formula  case  functional  remark  result
film of cubic YP (100) on hexagonal Ba₄Ta₂O₉ (101̄0)  -  r2SCAN+rVV10 with HSE06 band edges  this method failed a lab check: a barrier's change between two metals on one substrate  Schottky barrier Φn 3.08 eV; Schottky barrier Φp 2.52 eV
P21/c ZnAs2(010) on Pnnm CaCl2(100)  -  r2SCAN+rVV10 with HSE06 band edges  -  barrier height for holes going from the film to the substrate 3.84 eV; barrier height for electrons going from the substrate to the film -2.32 eV
Ni(111) on PbWO4(101) (scheelite structure)  -  r2SCAN+rVV10  -  metal–substrate distance 2.05 Å
Nb (100)–ZrNCl monolayer interface  -  r2SCAN+rVV10  the sheet didn't stay whole  Wad (unrelaxed) 1.166 J/m2; interlayer spacing at the contact 2.487 Å; work function Φ of the contact 3.752 eV; vacuum level change (sheet-covered minus bare surface) 0.740 eV
film of hexagonal MoP (101̄1) on rhombohedral IrF₃ (0001)  -  r2SCAN+rVV10 with HSE06 band edges  this method failed a lab check: a barrier's change between two metals on one substrate  Schottky barrier Φn 2.01 eV; Schottky barrier Φp 1.22 eV
ZrCr₂/4H-SiC (0001̄) stack  -  r2SCAN with HSE06 band edges  this method failed its lab check  Schottky barrier Φn 1.80 eV; Schottky barrier Φp 1.34 eV
GaN covered by a-Nb₂Ti₂O₉  -  dielectric-dependent PBE0  a learned potential made the glass  calculated band-gap energy of the gate insulator 5.160 eV
amorphous-SiO₂/mostly crystalline HfO₂ interface with an oxide layer of Be and Tm in a 50:50 ratio  -  r2SCAN with HSE06's opening  a learned potential made the glass; 4f levels left out  calculated band gap of the slab 5.011 eV
PtSTe on PtSe2  -  HSE06 with r2SCAN's spin-orbit shift  -  calculated band gap Eg of the bottom layer 1.741 eV; calculated band gap Eg of the top layer 1.230 eV
Re-terminated rhenium diboride-structured ReB₂ (0001) covered by Au (111)  -  r2SCAN+rVV10  -  interfacial cleavage energy 3.26 J/m2; work of adhesion (capped at twice the metal surface energy) 2.45 J/m2; contact angle (CA) 0 °; metal–substrate distance 2.44 Å
hexagonal TiB₂ (0001)/hexagonal SrIn₂P₂ (0001) interface  -  r2SCAN+rVV10  -  shortest interfacial contact distance 2.62 Å; interface dipole (ID) 0.81 eV
R-3c FeBO3(10-14) on Fm-3m KI(100)  -  r2SCAN+rVV10  -  work of separation (WoS) 0.29 J/m2; shortest interfacial contact distance 2.94 Å; interface dipole (ID) 0.45 eV
Ge/In₀.₃₁₂₅Ga₀.₆₈₇₅As₀.₃₁₂₅P₀.₆₈₇₅, strained to AlAs₀.₉₃₇₅P₀.₀₆₂₅ (110)  -  HSE06 + SOC  this method failed a lab check: barrier for electrons  barrier height for electrons going from the first layer to the second layer 0.128 eV
cubic Fe₄N (111)/orthorhombic Cu₃Sn (100) interface  -  r2SCAN+rVV10  -  work of separation (WoS) 3.36 J/m2; shortest interfacial contact distance 2.53 Å; interfacial contact potential -0.07 eV
Sr-terminated orthorhombic perovskite-structured SrHfO₃ (101) covered by Ir (111)  -  r2SCAN+rVV10  -  metal–substrate distance 2.52 Å
film of Cu3Au-type VIr₃ (100) on tetragonal Ba₃TiS₅ (001)  -  r2SCAN+rVV10 with HSE06 band edges  this method failed a lab check: a barrier's change between two metals on one substrate  Schottky barrier Φn 0.72 eV; Schottky barrier Φp 1.49 eV
NiSi₀.₅Ge₀.₅(010)//Si₀.₅Ge₀.₅(001) interface, Ir on Ni site  0.81×10¹⁴ atoms/cm²  r2SCAN  an idealized interface; this method failed its lab check  interfacial segregation energy relative to bulk NiSi₀.₅Ge₀.₅ -0.33 eV
scheelite-structured BaWO₄ (101) covered by Pt (111)  -  r2SCAN+rVV10  -  metal–substrate distance 2.33 Å
HfW₂/AlGaN₂ (0001̄) stack  -  r2SCAN  -  energy per unit interface area 0.56 J/m2
P42/mnm RuO2(110) on Fm-3m MgSe(100)  -  r2SCAN+rVV10  this method failed a lab check: work of separation  work of separation (WoS) 1.00 J/m2
As substituting for Si at the CoSi₂(001)/Si(001) interface with a half monolayer of Co  1.69×10¹⁴ atoms/cm²  HSE06  a nearly equal site gives another shift; the contact is strongly strained; the reference site may not be converged; an idealized interface; the same calculation in r2SCAN failed its lab check  E(impurity at interface) − E(impurity in bulk Si) -0.78 eV; interfacial segregation energy relative to bulk CoSi₂ -0.78 eV; partitioning energy (bulk CoSi₂ minus bulk Si) 0.00 eV
HfRu/AlN (0001̄) stack  -  r2SCAN  -  energy per unit interface area 2.61 J/m2
cubic Ge (111) on top of SiO₂ (001) [I4̄2d]  -  r2SCAN+rVV10 with HSE06 band edges  -  barrier height for holes going from the film to the substrate 4.16 eV; barrier height for electrons going from the substrate to the film -3.00 eV
film of cubic CoSi₂ (111) on thortveitite-type In₂Si₂O₇ (110)  -  r2SCAN+rVV10 with HSE06 band edges  this method failed a lab check: a barrier's change between two metals on one substrate  Schottky barrier Φn 0.25 eV; Schottky barrier Φp 4.53 eV
4H-SiC covered by a-Ca₂Sc₂O₅  -  dielectric-dependent PBE0  a learned potential made the glass  calculated band-gap energy of the gate insulator 5.651 eV
F-43m InP(100) on F-43m ZnSe(100), fit 2  -  r2SCAN+rVV10  -  barrier height for holes going from the film to the substrate 0.01 eV
CaCu5-type ThIr₅ (101̄0)/tetragonal BaTe₃ (100) interface  -  r2SCAN+rVV10  -  shortest interfacial contact distance 2.67 Å; interface dipole (ID) -1.60 eV
marcasite-type NiSb₂ (010)/rhombohedral Sb (0001) interface  -  r2SCAN+rVV10  -  work of separation (WoS) 0.54 J/m2; shortest interfacial contact distance 3.05 Å; interfacial contact potential 0.64 eV
film of orthorhombic Cu₂GeTe₃ (010) on tetragonal MgSiAs₂ (100)  -  r2SCAN+rVV10 with HSE06 band edges  this method failed a lab check: a barrier's change between two metals on one substrate  Schottky barrier Φn 1.15 eV; Schottky barrier Φp 0.61 eV
rutile-structured ZnF₂ (110) covered by Au (001)  -  r2SCAN+rVV10 with HSE06 band edges  -  Schottky barrier Φn 1.36 eV
MnP-structured PtSi (210) covered by NiAl (110)  -  r2SCAN+rVV10  -  metal–substrate distance 1.79 Å
cubic PrH₂ (111)/ε-GaSe (0001) interface  -  r2SCAN+rVV10  this method failed a lab check: work of separation  work of separation (WoS) 0.57 J/m2